Calculated properties

Calculations on the etch step (*O)2SiF2 + HF(g) + H2O(g) → (*O)SiF3 + *OH + H2O(g) (HF breaking the Si-O back bond, with H2O as the proton's relay) on α-quartz SiO₂(0001) surface with 9.7 F atoms/nm² (simulation cell of 1.44 nm²) with HSE06-D3(BJ)//r²SCAN+rVV10 (remark: a state may be no true minimum; one edge is a state of the slab's back) yield a theoretical post-step slab gap (thin slab, incl. surface states, free of gaseous products) of 7.72 eV, a slab HOMO energy vs. vacuum after reaction, with any gas-phase product removed of -10.19 eV and an E_LUMO − E_vac of the slab (after the step, any gaseous product desorbed) of -2.47 eV.